Computed values

[DFT (r2SCAN)] Ir at the bcc Mo Σ9 (221)[1-10] symmetric tilt GB, lowest-energy interstitial site, one solute atom per 0.89 nm² (remark: this method missed its lab check): segregation energy relative to a substitutional site in bulk Mo (negative = favorable segregation) = -0.77 eV